Simulation summary

[ωB97M-V//r2SCAN+rVV10] bulk MgF2 (P42/mnm), etch reaction MgF2(s) + CH3COOH(g) → MgF(CH3COO)(g) + HF(g) (remark: only r2SCAN+rVV10 has a lab check's verdict): overall energy of reaction per atom etched = 3.71 eV
[RPBE//r2SCAN+rVV10] SrF2 (bulk) (Fm-3m), etch reaction SrF2(s) + HCOOH(g) → SrF(HCOO)(g) + HF(g) (remark: only r2SCAN+rVV10 has a lab check's verdict): overall energy of reaction per atom etched = 3.01 eV
[HSE06-D3(BJ)//r2SCAN+rVV10] CaF2 (111), reaction Ca* + 2 F* + HCOOH(g) → Ca vacancy + CaF(HCOO)(g) + HF(g) at a top Ca atom (originally bonded to 7 F), periodic surface cell, 1.52 nm² in area (remark: r2SCAN+rVV10 missed its lab check on which materials etch): overall energy of reaction per atom etched = 6.00 eV
[r2SCAN+rVV10] F-covered monoclinic HfO2(-111), 18.3 F atoms/nm², reaction Hf* + 4 F* + 2 CH3OH(g) → Hf vacancy + HfF2(OCH3)2(g) + 2 HF(g) at a top Hf atom (originally bonded to 6 F; already out on the surface, 6.3 Å from its lattice site), rebuilt surface geometry, in-plane cell area 1.31 nm² (remark: this method missed its lab check on which materials etch; the surface has many rebuilt forms, and lower ones may exist; the surface is metastable, as it has a lower form): overall energy of reaction per atom etched = 3.40 eV
[ωB97M-V//r2SCAN+rVV10] HfF4 (-111), reaction Hf* + 4 F* + 4 Al(CH3)3(g) → Hf vacancy + Hf(CH3)4(g) + 4 AlF(CH3)2(g) at a top Hf atom (originally bonded to 6 F), periodic surface cell, 1.78 nm² in area (remark: r2SCAN+rVV10 missed its lab check on which materials etch): overall energy of reaction per atom etched = 4.07 eV
[ωB97M-V//r2SCAN+rVV10] α-AlF3(11-20) surface, reaction Al* + 3 F* + 2 PMe3(g) → Al vacancy + AlF3(PMe3)2(g) at a top Al atom (originally bonded to 5 F), periodic surface cell, 1.39 nm² in area (remark: not checked against measurements): overall energy of reaction per atom etched = 1.94 eV
[ωB97M-V//r2SCAN+rVV10] bulk AgCl (Fm-3m), etch reaction AgCl(s) + H(Me2amd)(g) → Ag(Me2amd)(g) + HCl(g) (Me2amd = N,N'-dimethylacetamidinate) (remark: only r2SCAN+rVV10 has a lab check's verdict): overall energy of reaction per atom etched = 3.50 eV
[r2SCAN+rVV10] fluorinated α-Al2O3 (0001) surface with an F coverage of 15.3 nm⁻², reaction Al* + 3 F* + 3 Hdmae(g) → Al vacancy + Al(dmae)3(g) + 3 HF(g) (dmae = 2-dimethylaminoethoxide) at a top Al atom (originally bonded to 3 O and 3 F), periodic surface cell, 1.37 nm² in area (remark: this method missed its lab check on which materials etch): overall energy of reaction per atom etched = 4.62 eV
[r2SCAN+rVV10] InF3 (01-12), reaction In* + 3 F* + 3 H2O(g) → In vacancy + In(OH)3(g) + 3 HF(g) at a top In atom (originally bonded to 6 F), periodic surface cell, 1.17 nm² in area (remark: this method missed its lab check on which materials etch): overall energy of reaction per atom etched = 5.97 eV
[RPBE//r2SCAN+rVV10] fluorinated bixbyite In2O3(111) with 3.4 F/nm², reaction In* + 3 F* + 2 N2H4(g) → In vacancy + InF3(N2H4)2(g) at a top In atom (originally bonded to 3 O and 3 F), periodic surface cell, 1.78 nm² in area (remark: not checked against measurements): overall energy of reaction per atom etched = 1.88 eV
[r2SCAN+rVV10] a-GaF3, reaction Ga* + 3 F* + 3 C2H6(g) → Ga vacancy + Ga(C2H5)3(g) + 3 HF(g) at a top Ga atom (originally bonded to 5 F), periodic surface cell, 1.39 nm² in area (remark: this method missed its lab check on which materials etch; one site of one small amorphous model): overall energy of reaction per atom etched = 6.30 eV
[r2SCAN+rVV10] La2O3 (bulk) (P-3m1), etch reaction 1/2 La2O3(s) + 3 HCl(g) + pyridine(g) → LaCl3(py)(g) + 1.5 H2O(g) (py = pyridine): overall energy of reaction per atom etched = -0.86 eV
[HSE06-D3(BJ)//r2SCAN+rVV10] SnF4 (001), reaction Sn* + 4 F* + 2 CF3COOH(g) → Sn vacancy + SnF2(CF3COO)2(g) + 2 HF(g) at a top Sn atom (originally bonded to 6 F), periodic surface cell, 1.65 nm² in area (remark: r2SCAN+rVV10 missed its lab check on which materials etch): overall energy of reaction per atom etched = 3.82 eV
[r2SCAN+rVV10] MgO (bulk) (Fm-3m), etch reaction MgO(s) + 2 CH3SH(g) → Mg(SCH3)2(g) + H2O(g): overall energy of reaction per atom etched = 3.35 eV
[RPBE//r2SCAN+rVV10] bulk CuBr (F-43m), etch reaction CuBr(s) + 2 pyridine(g) → CuBr(py)2(g) (py = pyridine) (remark: only r2SCAN+rVV10 has a lab check's verdict): overall energy of reaction per atom etched = -0.40 eV
[r2SCAN+rVV10] CuCl (110), reaction Cu* + Cl* + HCOOH(g) → Cu vacancy + Cu(HCOO)(g) + HCl(g) at a top Cu atom (originally bonded to 3 Cl), periodic surface cell, 1.60 nm² in area (remark: this method missed its lab check on which materials etch; the whole slab distorted, so it may not be the real surface): overall energy of reaction per atom etched = 3.73 eV
[rev-vdW-DF2//r2SCAN+rVV10] FeCl2 (10-14), reaction Fe* + 2 Cl* + TMEDA(g) → Fe vacancy + FeCl2(TMEDA)(g) (TMEDA = tetramethylethylenediamine) at a top Fe atom (originally bonded to 5 Cl), periodic surface cell, 1.50 nm² in area (remark: not checked against measurements; includes a rearrangement of the surface; its electronic state is in doubt; the vacancy's form may be peculiar to r2SCAN+rVV10): overall energy of reaction per atom etched = -0.53 eV
[rev-vdW-DF2//r2SCAN+rVV10] Ni(111) (one adatom), reaction Ni* + 2 HCl(g) + CO(g) → NiCl2(CO)(g) + H2(g) at the added Ni atom (originally bonded to 3 Ni), periodic surface cell, 1.30 nm² in area (remark: not checked against measurements; another spin state is close in energy): overall energy of reaction per atom etched = -0.57 eV
[HSE06-D3(BJ)//r2SCAN+rVV10] clean Y2O3(111) surface of the bixbyite phase, reaction Y* + 3 CH3COOH(g) → Y vacancy holding 3 H + Y(CH3COO)3(g) at a top Y atom (originally bonded to 5 O), periodic surface cell, 1.94 nm² in area (remark: r2SCAN+rVV10 missed its lab check on which materials etch): overall energy of reaction per atom etched = -0.86 eV
[r2SCAN+rVV10] ZnF2 (101), reaction Zn* + 2 F* + HCl(g) → Zn vacancy + ZnFCl(g) + HF(g) at a top Zn atom (originally bonded to 5 F), periodic surface cell, 1.32 nm² in area (remark: this method missed its lab check on which materials etch): overall energy of reaction per atom etched = 3.05 eV
[rev-vdW-DF2//r2SCAN+rVV10] BaF2 (bulk) (Fm-3m), etch reaction BaF2(s) + TMEDA(g) → BaF2(TMEDA)(g) (TMEDA = tetramethylethylenediamine) (remark: only r2SCAN+rVV10 has a lab check's verdict): overall energy of reaction per atom etched = 2.54 eV
[rev-vdW-DF2//r2SCAN+rVV10] LaCl3 (10-10), reaction La* + 3 Cl* + PF3(g) → La vacancy + LaCl3(PF3)(g) at a top La atom (originally bonded to 8 Cl), periodic surface cell, 1.96 nm² in area (remark: not checked against measurements): overall energy of reaction per atom etched = 4.11 eV
[r2SCAN+rVV10] amorphous ZrF4, reaction Zr* + 4 F* + CH3OH(g) → Zr vacancy + ZrF3(OCH3)(g) + HF(g) at a top Zr atom (originally bonded to 6 F), 1.39 nm² cell (remark: this method missed its lab check on which materials etch; one site of one small amorphous model): overall energy of reaction per atom etched = 3.35 eV
[HSE06-D3(BJ)//r2SCAN+rVV10] fluorinated rutile SnO2(110) slab with 9.3 surface F per nm², reaction Sn* + 4 F* + 2 iPrOH(g) → Sn vacancy + SnF2(OiPr)2(g) + 2 HF(g) at a top Sn atom (originally bonded to 5 O and 1 F), periodic surface cell, 1.29 nm² in area (remark: r2SCAN+rVV10 missed its lab check on which materials etch; sensitive to the slab's thickness): overall energy of reaction per atom etched = 6.03 eV
[ωB97M-V//r2SCAN+rVV10] CdF2 (111), reaction Cd* + 2 F* + 2 HCOOH(g) → Cd vacancy + Cd(HCOO)2(g) + 2 HF(g) at a top Cd atom (originally bonded to 7 F), periodic surface cell, 1.50 nm² in area (remark: r2SCAN+rVV10 missed its lab check on which materials etch): overall energy of reaction per atom etched = 3.88 eV
[rev-vdW-DF2//r2SCAN+rVV10] YF3 (010), reaction Y* + 3 F* + CO(g) → Y vacancy + YF3(CO)(g) at a top Y atom (originally bonded to 8 F), periodic surface cell, 1.66 nm² in area (remark: not checked against measurements): overall energy of reaction per atom etched = 5.08 eV
[RPBE//r2SCAN+rVV10] chlorinated monoclinic HfO2(-111) surface at a Cl coverage of 9.2 nm⁻², reaction Hf* + 4 Cl* + 3 CF3COOH(g) → Hf vacancy + HfCl(CF3COO)3(g) + 3 HCl(g) at a top Hf atom (originally bonded to 4 O and 3 Cl), periodic surface cell, 1.31 nm² in area (remark: r2SCAN+rVV10 missed its lab check on which materials etch; includes the strain of a crowded layer; may include a rearrangement of the surface): overall energy of reaction per atom etched = -1.79 eV
[r2SCAN+rVV10] NiCl2 (bulk) (R-3m), etch reaction NiCl2(s) + 2 CH3COOH(g) → Ni(CH3COO)2(g) + 2 HCl(g) (remark: a structure isn't fully relaxed; another spin state is close in energy): overall energy of reaction per atom etched = 2.78 eV
[rev-vdW-DF2//r2SCAN+rVV10] bulk CrF3 (R-3c), etch reaction CrF3(s) + H(Me2amd)(g) → CrF2(Me2amd)(g) + HF(g) (Me2amd = N,N'-dimethylacetamidinate) (remark: only r2SCAN+rVV10 has a lab check's verdict): overall energy of reaction per atom etched = 2.51 eV
[RPBE//r2SCAN+rVV10] amorphous HfF4, reaction Hf* + 4 F* + 4 H2(g) → Hf vacancy + HfH4(g) + 4 HF(g) at a top Hf atom (originally bonded to 6 F), 1.39 nm² cell (remark: r2SCAN+rVV10 missed its lab check on which materials etch; one site of one small amorphous model): overall energy of reaction per atom etched = 9.65 eV